We ran r²SCAN+rVV10 on V_Se[0] in KLaSiSe4 [No. 4] (Se-rich) and found that its ΔEf is 2.48 eV.